DFT results

With r²SCAN, we obtain for Ca1 O11 P2 Ta2 (#15) (remark: without LO-TO splitting) a maximum zone-center phonon frequency (no LO-TO splitting) of 1185 cm^-1.
Calculations on Ge1 Mn1 O6 Sn1 (#102) with r2SCAN+U (remark: without LO-TO splitting) yield a maximum zone-center phonon frequency (no LO-TO splitting) of 811 cm^-1.